With r²SCAN, we obtain for Sc2RhPuO8 (space group Cmmm) a mean electron effective mass of 7.40 m_e.

Calculations on HgTeI (space group C2/m) with r2SCAN+rVV10 yield a field gradient Vzz (Hg) of 24.3 ×10²¹ V/m², a field gradient's asymmetry (Hg) of 0.40, a quadrupole coupling size (Hg) of 227 MHz and a highest NQR line (Hg) of 117 MHz.

Calculations on substitutional lanthanum on the barium site (La_Ba) in BaSr2F6 (space group I4/mmm) (at the allowed chemical potentials that minimize its formation energy) with r2SCAN with HSE06 band edges (remark: further charges may be stable) yield a formation energy with Fermi level at valence band top (charge +1) of -7.26 eV.

Calculations on LaIr12B6 (space group R-3m) with r²SCAN yield a field gradient Vzz (B) of -0.48 ×10²¹ V/m².

Calculations on Ca2AuZn4Ge3 (space group P-4m2) with r²SCAN yield a quadrupole coupling size (Au) of 200 MHz and a highest NQR line (Au) of 100 MHz.

Calculations on the 193Ir Mössbauer resonance in Ba2GeIr3O12 (space group R-3m) with r²SCAN yield a quadrupole splitting (Ir) of -3.78 mm/s, a field gradient Vzz (Ir) of -24.5 ×10²¹ V/m² and a field gradient's asymmetry (Ir) of 0.12.

Calculations on the 193Ir Mössbauer resonance in MgNiIrSn (space group I-4m2) with r²SCAN yield a quadrupole splitting (Ir) of 1.06 mm/s, a field gradient Vzz (Ir) of 6.86 ×10²¹ V/m² and a field gradient's asymmetry (Ir) of 0.00.

With r²SCAN, we obtain for NaSrPt6B2 (space group P6/mmm) a field gradient Vzz (Pt) of 12.8 ×10²¹ V/m², a field gradient's asymmetry (Pt) of 0.76 and a field gradient Vzz (B) of -0.14 ×10²¹ V/m².

Calculations on Ti3MnRu2 (space group P4/mmm) with r²SCAN yield a mean spins by Hirshfeld partitioning (Mn) of 2.50 μB.

Calculations on La2MgNi4Ga3 (space group P-4m2) with r²SCAN yield an elastic constant (C44) of 10.7 GPa.

With r²SCAN, we obtain for SrCa8Ir2 (space group C2/m) a quadrupole coupling size (Ir) of 94.0 MHz and a highest NQR line (Ir) of 48.0 MHz.

With r2SCAN + spin-orbit coupling, we obtain for CaNi2Pd (space group R-3m) an orbital moments (spins along a, Ni) of 0.053 μB.

With r²SCAN, we obtain for Y3RuPt2In2Sn (space group Amm2) a field gradient's asymmetry (Ru) of 0.05, a field gradient Vzz (Pt) of 41.3 ×10²¹ V/m² and a field gradient's asymmetry (Pt) of 0.09.

Calculations on CrWF6 (space group R-3) with r2SCAN + spin-orbit coupling yield a magnetic anisotropy constant of -4.69 MJ/m³ and a magnetic anisotropy energy of -1.5 meV per magnetic atom.

With r²SCAN, we obtain for a NbIr/4H-SiC(000-1) stack an interface energy of 1.00 J/m².

With r²SCAN, we obtain for Li2CeBiSe4 (space group P2/m) a mean Bader basin volume (Li) of 4.2 Å³, a mean Bader basin volume (Ce) of 21.0 Å³, a mean Bader basin volume (Bi) of 23.3 Å³ and a mean Bader basin volume (Se) of 36.6 Å³.

With r2SCAN + spin-orbit coupling, we obtain for Hf2Fe3Si (space group P63/mmc) an orbital moments (spins along c, Hf) of -0.039 μB, an orbital moments (spins along c, Si) of -0.001 μB, an orbital moments (spins along a, Hf) of -0.047 μB and an orbital moments (spins along a, Si) of -0.004 μB.

Calculations on p-type transport in ZrSiTe (zirconium silicon telluride) (space group P4/nmm) with HSE06 + spin-orbit coupling yield a Seebeck coefficient at 900 K (doping 1e+18 per cm³) of -9 μV/K, a Seebeck coefficient at 900 K (doping 1e+19 per cm³) of -9 μV/K, a Seebeck coefficient at 900 K (doping 1e+20 per cm³) of -9 μV/K and a Seebeck coefficient at 900 K (doping 1e+21 per cm³) of 2 μV/K.

Calculations on Ga2Al2Sb2O9 (space group Pbam) (T = 300 K) with r²SCAN yield a frequency below which heat is carried in 100 nm grains (50%) of 98 cm-1.

Calculations on ScMnGa4 (space group Pmma) with r²SCAN yield a plasma frequency of 2.82 eV, a rms Fermi velocity of 3.61 ×10⁵ m/s, a resistivity times mean free path of 24.6 ×10⁻¹⁶ Ω m², a lowest plasma frequency of 2.31 eV, a highest plasma frequency of 3.19 eV and a resistivity times mean free path along best axis of 21.7 ×10⁻¹⁶ Ω m².

Calculations on the 193Ir Mössbauer resonance in Y5Ir2Bi (space group I4/mcm) with r²SCAN yield an isomer shift against Ir metal (Ir) of 2.29 mm/s, a quadrupole splitting (Ir) of 1.86 mm/s, a field gradient Vzz (Ir) of 11.5 ×10²¹ V/m² and a field gradient's asymmetry (Ir) of 0.54.

With r2SCAN + spin-orbit coupling, we obtain for Bi2Sn3Se6 (space group R-3m) (remark: The undoped crystal's own electrons and holes change the coefficient by 10 μV/K or more up to 10¹⁹ per cm³ at 300 K, up to 10²⁰ at 600 K and up to 10²⁰ at 900 K, and the second set's often at heavier doping and lower temperature too. Those values hang on the overlap, and on giving electrons and holes the same relaxation time. r2SCAN can close a real gap. HSE06 gives these bands a gap of 0.06 eV) a undoped Seebeck coefficient (c, 300 K) of 174 μV/K, a undoped Seebeck coefficient (c, 600 K) of 198 μV/K and a undoped Seebeck coefficient (c, 900 K) of 186 μV/K.

Calculations on BiGa2S4 (space group P4/nnc) with r2SCAN + spin-orbit coupling yield a undoped conductivity over relaxation time (a, 900 K) of 2.4e-05 ×10¹⁸ per Ω m s and a undoped conductivity over relaxation time (c, 900 K) of 2.3e-05 ×10¹⁸ per Ω m s.

With r²SCAN, we obtain for the 193Ir Mössbauer resonance in LaIr2Sn2 (space group I4/mmm) a quadrupole splitting (Ir) of -0.98 mm/s, a field gradient Vzz (Ir) of -6.38 ×10²¹ V/m² and a field gradient's asymmetry (Ir) of 0.00.